First-principles data

Calculations on ZnGa6SiN8 (P-42m) with PBEsol yield a lattice parameter along the a axis of 4.469 Å and a unit-cell edge length c of 8.912 Å.

With PBE, we obtain for a Cd_Ga center in In2GaAlN4 (I-4) (1/4 substitution) a lattice parameter along the a axis of 4.791 Å, a unit-cell edge length c of 9.549 Å, an average distance from the dopant site to its 4 nearest neighbors of 2.218 Å and a ΔV/V (per-atom volumes) of 2.284 %.